HSE06 ΔSCF on r²SCAN+rVV10 geometries gives an O atom (in C2H7O3Si; bonded to C and Si; one of 2 alike) of the adsorbed product of the step O-Si(nPr)(OMe)2* + H2O → O-Si(OH)(OMe)2* + C3H8 (earlier: Si(nPr)(OMe)3 binds at O-H and loses OMe as MeOH) on hydroxylated α-cristobalite SiO2(101) (single silanols, 4.9 OH/nm²) (coverage 0.61 per nm²) (remark: its lab check passed, but had no case like this; the product may have lower forms) a core-level O 1s binding energy (from the vacuum level of the adsorbate-free surface, calibrated to one measured line) of 538.20 eV and a core-level O 1s binding-energy shift (relative to the substrate's own line) of 0.25 eV. r²SCAN predicts that a Zn atom (neighbours O at 1.91, 2.00 and 2.14 Å; H at 1.81 Å; nearest metal Ga at 2.83 Å; 1.81 Å from the defect) at an O vacancy holding one H (charge +1; as H on metal; the missing O was bonded to 1 In, 1 Ga and 1 Zn; nearest metals Zn at 1.9 Å, In at 2.2 Å, Zn at 2.7 Å, Ga at 2.9 Å and In at 3.2 Å) in low-density a-InGaZnO4 model with ρ = 5.24 g·cm⁻³ (remark: not checked against measurements; a learned potential made the glass; without the cell's charged background, about 0.2 eV higher per unit of positive charge; with the core hole its sign may differ) has an initial-state Zn 1s binding-energy shift (relative to its element's mean in the defect-free film) of 1.09 eV and an initial-state Zn 1s binding-energy shift (relative to the same atom without the defect) of 0.58 eV. r²SCAN+rVV10//rev-vdW-DF2 predicts that (CH3)3CN adlayer on Si-terminated Mo5Si3(110) (1.68 nm² cell) (remark: not checked against measurements) has a mean formation energy per adsorbate (0.6 per nm², against CH4(g), NH3(g) and H2(g)) of 1.76 eV, a mean formation energy per adsorbate (1.2 per nm², against CH4(g), NH3(g) and H2(g)) of 1.76 eV, a mean formation energy per adsorbate (1.8 per nm², against CH4(g), NH3(g) and H2(g)) of 1.76 eV, a mean formation energy per adsorbate (2.4 per nm², against CH4(g), NH3(g) and H2(g)) of 1.84 eV, a mean formation energy per adsorbate (3.0 per nm², against CH4(g), NH3(g) and H2(g)) of 2.03 eV and a mean formation energy per adsorbate (3.6 per nm², against CH4(g), NH3(g) and H2(g)) of 2.27 eV. ωB97M-V/SMD//B3LYP-D4 predicts that the first transition state in the aqueous cleavage of the Si-O bond of Si(OSiH3)2(CH3)-OSiH3 (a cluster model of a low-k organosilicate) by HF2⁻ (3 further explicit waters, etchant at 1 mol/L, associative path; at this point: Si-F forms) has a Si-O Wiberg bond order (bond to the leaving group) of 0.70, an intrinsic atomic orbital charge on the central Si of 1.79 e, an intrinsic atomic orbital charge on the leaving O of -1.00 e and a Si-F Wiberg bond order (forming bond) of 0.22. HSE predicts that a Si atom (bonded to 2 O at 1.58 Å and 1 N at 1.67 Å; 1.8 Å from the defect's centre; 2.4 Å into the amorphous SiO2 from the interface at the Si face (0001) of 4H-SiC) at an O vacancy (charge +2; 3.0 Å into the amorphous SiO2 from the interface at the Si face (0001) of 4H-SiC) in a stack of nitrided SiO2 on the (0001) and (000-1) faces of 4H-SiC (remark: one small model of the interface) has an intrinsic-atomic-orbital (IAO) charge of Si (ground state) of 1.75 e. PBE0-D3(BJ)//ωB97X-D3(BJ) predicts that Si(NCO)2(g) dissociating to Si(NCO)(g) and NCO(g) (remark: not checked against measurements) has a bond dissociation energy at 0 K of 4.66 eV. r²SCAN ΔSCF gives a Be vacancy in wurtzite BeO (space group P63mc, #186) (charge -2, atom: O with 3 Be at 1.54 to 1.55 Å, 1.8 Å from the defect) (remark: such values missed their lab check) a core-level O 1s binding-energy shift (relative to the perfect crystal) of -2.77 eV, an initial-state part of the O 1s shift (relative to the perfect crystal) of -2.88 eV and a final-state (screening) part of the O 1s shift (relative to the perfect crystal) of 0.11 eV. rev-vdW-DF2 predicts that the band of the O-H stretch of OH bonded to two Al (the lower in wavenumber of 2 such; one mode per cell) at the reacting site after the step O-H* + O-HfCl3* → (O)2HfCl2* + HCl (earlier: HfCl4 binds at O-H and loses Cl as HCl) on hydroxylated α-Al2O3(0001) surface with 15.3 bridging OH groups per nm² (1.4 nm² cell) (remark: the product may have lower forms) has a mean length of the stretching bonds of 0.973 Å. ωB97M-V/SMD//B3LYP-D4 gives aqueous-phase Si-N cleavage by HF + H3PO4 in Si(NH2)2(OH)-NHSiH3 (SiN cluster model) (3 further explicit waters, etchant at 1 mol/L, its parts already together, associative path) (remark: this method missed its lab check; the vibrations don't confirm a saddle) a Gibbs energy of the first transition state relative to the separated reactants (Si-F forms, 25 °C) of 17.5 kJ/mol. rev-vdW-DF2//r²SCAN+rVV10 predicts that MoCl5 adsorbed on a full inhibitor layer of CF3COOH (bound by CF3COOH → C2OF3* + O* + ½ H2; 3.4 per nm²), less one molecule per cell, on bare W(110) (1.48 nm² cell) (remark: not checked against measurements) has a molecular adsorption energy (negative if bound) of -2.06 eV. binary-encounter-Bethe (BEB) theory on Hartree-Fock orbitals with an ωB97M-V threshold predicts that gaseous AuF3 (name: gold trifluoride) (remark: not checked against measurements; Hartree-Fock's electronic state may differ from DFT's) has a total electron-impact ionization cross section at 200 eV of 6.91 Å², a total electron-impact ionization cross section at 500 eV of 4.61 Å² and a total electron-impact ionization cross section at 1000 eV of 2.95 Å². ωB97M-V//ωB97X-D3(BJ) gives the gas-phase dissociation ZrMeCl3⁺ → ZrMeCl2 + Cl⁺ (remark: not checked against measurements) a dissociation energy at 0 K of 8.43 eV. scalar-relativistic CCSD(T) predicts that an isolated pair of neutral W and Hg atoms (lowest electronic state found, relative to the separate atoms) (remark: not checked against measurements) has an interaction energy (0.9 Å apart) of 533.5 eV, an interaction energy (1 Å apart) of 328.4 eV and an interaction energy (1.1 Å apart) of 207.1 eV. transition-state theory with Eckart tunneling on PW6B95-D3(BJ)//ωB97X-D3(BJ) predicts that the gas-phase reaction Hf(CH3O)3Cp + HOSiH2OSiH2OH → Hf(OSiH2OSiH2OH)(CH3O)2Cp + CH3OH (path: direct proton transfer from the second OH; second reactant: a molecular model of a pair of neighbouring silanols; surface modeled: silica) (remark: not checked against measurements; overstated, as the saddle lies below the reactants) has a log10 of the rate constant in cm³ molecule⁻¹ s⁻¹ (100 °C, high-pressure limit) of -11.7, a log10 of the rate constant in cm³ molecule⁻¹ s⁻¹ (200 °C, high-pressure limit) of -13.1, a log10 of the rate constant in cm³ molecule⁻¹ s⁻¹ (300 °C, high-pressure limit) of -14.0 and a log10 of the rate constant in cm³ molecule⁻¹ s⁻¹ (400 °C, high-pressure limit) of -14.6. r²SCAN molecular dynamics predicts that the recoil ejection of Cl from the surface of pristine TiN(100) after an uptake of 11.2 Cl atoms nm⁻² (kick along the outward normal to the Cl atom, which has 1 Cl-Ti bond to the surface and is outermost, 0.71 nm² cell at 0 K, one trajectory after a recoil of 3.312 eV) (remark: the fragment may still share charge with the slab where its flight was stopped) has a greatest force pulling the Cl back of 2.13 eV/Å, a rise of the Cl at the greatest force of 0.57 Å, an angle of its flight from the normal (as the Cl comes clear) of 1 degrees, a kinetic energy of its lateral motion (as the Cl comes clear) of 0.00 eV, a kinetic energy of the slab (as the Cl comes clear) of 0.34 eV and a largest displacement in the slab (as the Cl comes clear) of 0.20 Å. TASK on r²SCAN geometries predicts that zinc-blende SiC (3C, F-43m) with 3.7% Al substitution on the C sublattice (1.8×10²¹ dopants/cm³) (periodic array of neutral dopants, at the undoped r2SCAN lattice, no spin-orbit coupling) (remark: not checked against measurements) has a shift of the conduction band edge on doping (aligned at the host's cores) of 0.043 eV, a spectral weight kept by the conduction band edge of 92 %, a share of the conduction band edge on Al of 4.4 % and a spin splitting of the conduction band edge (minority minus majority) of 0.038 eV. r²SCAN with half a core hole gives an O atom (neighbours Ga at 1.89 Å (which has 4 O), Zn at 2.08 Å (4 O), In at 2.14 Å (6 O), In at 2.40 Å (6 O)) in amorphous In-Ga-Zn oxide (In:Ga:Zn = 4:1:1) (defect-free, quenched sample 3, 1 eV broadening, energy scale calibrated to ZnO's measured peak) (remark: not checked against measurements; a learned potential made the glass) a peak cross-section of the O K-edge absorption (1st of 2 peaks) of 1.35 Mb and a peak cross-section of the O K-edge absorption (2nd of 2 peaks) of 0.73 Mb. r²SCAN+rVV10 gives NH2 adsorbed on Si(100)-(2×1), with one OH and one H on each dimer, and every OH on the same side of the row (coverage 0.85 per nm², intact) (remark: a self-trapped state could be lower; the gap nearly closes, so it's sensitive to the cell and method; at best metastable, as a reacted form is lower in r2SCAN+rVV10; a bond of the surface opens) a shortest bond from adsorbate N to surface Si of 1.72 Å and a largest change in N-H bond length on adsorption of -0.017 Å. HSE predicts that an As atom (bonded to 2 Al at 2.47 to 2.51 Å, 1 In at 2.66 Å and 1 Ga at 2.70 Å; 0.6 Å into the In0.5Ga0.5As from the interface) in a stack of As-terminated In0.5Ga0.5As(001) capped with Al2O3 (remark: one small model of the interface; the alloy is an ordered stand-in) has an intrinsic-atomic-orbital (IAO) charge of As (ground state) of -0.33 e. HSE06//r²SCAN+rVV10 gives initially clean monoclinic HfO2(-111) with 6.9 HCl per nm² adsorbed (1.31 nm² cell) (remark: a rebuilt layer, which a real surface needn't reach) a shift of the vacuum level from the unmodified surface (against the potential deep in the slab) of 1.51 eV. r²SCAN predicts that an O vacancy near the interface of amorphous Al2O3 on bixbyite In2O3(001) (0.0 Å into the bixbyite In2O3 from interface 1) (remark: one site in one model; the same calculation in HSE06 missed its lab check) has a transition level above valence band of bixbyite In2O3 (+2/0) of 1.48 eV. scalar-relativistic CCSD(T) predicts that the isolated neutral Sc–Xe diatomic system (lowest electronic state found, relative to the separate atoms) (remark: not checked against measurements) has an interaction energy (2.6 Å apart) of 0.994 eV, an interaction energy (2.8 Å apart) of 0.586 eV, an interaction energy (3 Å apart) of 0.366 eV, an interaction energy (3.25 Å apart) of 0.207 eV, an interaction energy (3.5 Å apart) of 0.112 eV and an interaction energy (3.75 Å apart) of 0.052 eV. r²SCAN+SOC + Boltzmann transport with a constant mean free path gives TlCu2S2 (space group I4/mmm) (r2SCAN structure) (remark: the same calculation in r2SCAN missed its lab check; so anisotropic that a polycrystal's value can lie far from the mean) an ordinary weak-field Hall coefficient at 295 K (negative if electron-like) (field along a) of 3.78 ×10⁻¹⁰ m³/C, an ordinary weak-field Hall coefficient at 295 K (negative if electron-like) (field along c) of 4.34 ×10⁻¹⁰ m³/C and an ordinary weak-field Hall coefficient at 295 K (negative if electron-like) (averaged over directions) of 3.96 ×10⁻¹⁰ m³/C. B2GP-PLYP-D3(BJ)//ωB97X-D3(BJ) predicts that the gas-phase dissociative ionization e⁻ + SiMe3I → SiMe3 + I⁺ + 2 e⁻ (remark: not checked against measurements) has a thermochemical threshold energy at 0 K of 13.78 eV. rev-vdW-DF2 gives the reaction Mo(CH2CHCH2)* + H* → Mo* + CH3CHCH2* on Mo(321) (remark: this method missed its lab check; the saddle is only one stage's, and another may be higher; DFT didn't follow the whole path) an activation barrier from the separately adsorbed reactants of 1.20 eV. r²SCAN predicts that calcium and silicon co-doped zinc blende GaN, 4.17 at.% Ca and 4.17 at.% Si on the cation sublattice (stress-free, one quasi-random Ga44Ca2Si2N48 cell) (remark: not checked against measurements) has a lattice constant a of 4.514 Å. LAK on r²SCAN geometries predicts that an O atom (bonded to 2 In and 2 Ga at 1.91 to 2.28 Å) in amorphous In-Ga-Zn-O (In:Ga:Zn = 3:1:2) (defect-free, quenched sample 2) (remark: such values missed their lab check; a learned potential made the glass) has a quadrupole coupling C_Q of ¹⁷O of -2.55 MHz. transition-state theory on HSE06-D3(BJ)//r²SCAN+rVV10 gives the etch step (*N)2SiF2 + HF(g) + MeOH(g) → (*N)SiF3 + *NH + CH3OH(g) (HF breaking the Si-N back bond, with MeOH as the proton's relay; once the site has reacted with 1 HF; the site also has a dative bond to *NH2) on β-Si3N4(0001) with 6.0 NH2 and 6.0 NH per nm² (1.50 nm² cell) (remark: r2SCAN+rVV10 missed its lab check on barriers; a lower adsorbed state, with the proton already passed, may exist; a lower path may exist) a log10 of the rate constant of crossing the barrier in s⁻¹ (from the adsorbed state, 25 °C) of -9.3, a log10 of the rate constant of crossing the barrier in s⁻¹ (from the adsorbed state, 250 °C) of -0.4 and a log10 of the rate constant of crossing the barrier in s⁻¹ (from the adsorbed state, 600 °C) of 4.4. RPBE//rev-vdW-DF2 gives a layer of adsorbed (CH3)3CN on β-Mo2N(001) with mixed Mo/N termination (1.62 nm² cell) (remark: not checked against measurements) a mean formation energy per adsorbate (0.6 per nm², against CH4(g), NH3(g) and H2(g)) of 3.35 eV, a mean formation energy per adsorbate (1.2 per nm², against CH4(g), NH3(g) and H2(g)) of 3.37 eV, a mean formation energy per adsorbate (1.9 per nm², against CH4(g), NH3(g) and H2(g)) of 3.45 eV, a mean formation energy per adsorbate (2.5 per nm², against CH4(g), NH3(g) and H2(g)) of 3.74 eV, a mean formation energy per adsorbate (3.1 per nm², against CH4(g), NH3(g) and H2(g)) of 3.90 eV and a mean formation energy per adsorbate (3.7 per nm², against CH4(g), NH3(g) and H2(g)) of 3.98 eV. HSE gives an O vacancy with added N near the interface of amorphous Al2O3 on amorphous InGaZnO4 (0.2 Å into the amorphous InGaZnO4 from interface 1) (remark: one site in one model; not checked against measurements) a binding energy (positive if bound) relative to a free N atom (charge +1 before and after) of 3.59 eV and a binding energy (positive if bound) relative to a free N atom (charge 0 before and after) of 3.69 eV. r²SCAN gives Ag on Ru's site in RuAl (space group Pm-3m) (remark: not checked against measurements) a formation energy relative to that of Ag's most stable site (extreme Ru-rich limit, where a native defect costs no energy) of 0.00 eV, a formation energy relative to that of Ag's most stable site (extreme Al-rich limit, where a native defect costs no energy) of 0.00 eV and a formation energy relative to that of Ag's most stable site (chemical potentials midway between their two extremes) of 0.00 eV. CCSD(T)//ωB97X-D3(BJ) predicts that the gas-phase dissociative electron attachment e⁻ + Me2NNH2 → NMe2⁻ + NH2 (parent molecule: 1,1-dimethylhydrazine) (remark: not checked against measurements) has a thermochemical threshold energy at 0 K of 2.07 eV.